Calculations on CdTe (F-43m) with Br on 1.56% of the Te sites (2.3×10²⁰ cm⁻³) (periodic array of neutral dopants, at the undoped r2SCAN+rVV10 lattice, no spin-orbit coupling) with TASK on r2SCAN geometries (remark: not checked against measurements) yield a Fermi level above the conduction band edge (undoped host with as many electrons in rigid bands) of 0.662 eV and a density of states at the Fermi level (undoped host with as many electrons in rigid bands) of 7.6e+20 per eV per cm³.

With DFT-r2SCAN, we obtain for Te-substituted Si3Ge (P-4m2, 0.521% of Si atoms replaced, dopant density 1.9×10²⁰ cm⁻³) (ordered alloy, periodic array of neutral dopants, site beside 2 Si and 2 Ge, at the undoped r2SCAN lattice, site symmetry mm2, no spin-orbit coupling) (remark: not checked against measurements; another form is close in energy, and other methods may prefer it) a Fermi level above the conduction band edge (undoped host with as many electrons in rigid bands) of 0.299 eV and a density of states at the Fermi level (undoped host with as many electrons in rigid bands) of 3.1e+21 per eV per cm³.

Calculations on MgZnO2 (Pmc21) with Sb on 3.12% of the Mg sites (6.6×10²⁰ cm⁻³) (ordered alloy, periodic array of neutral dopants, at the undoped r2SCAN lattice, no spin-orbit coupling) with DFT-r2SCAN (remark: not checked against measurements) yield a Fermi level above the conduction band edge of 0.600 eV.

Calculations on cubic BN (F-43m) with S on 6.25% of the N sites (5.3×10²¹ cm⁻³) (periodic array of neutral dopants, at the undoped r2SCAN lattice, no spin-orbit coupling) with DFT-r2SCAN (remark: not checked against measurements) yield a Fermi level above the conduction band edge (undoped host with as many electrons in rigid bands) of 1.126 eV and a density of states at the Fermi level (undoped host with as many electrons in rigid bands) of 8e+21 per eV per cm³.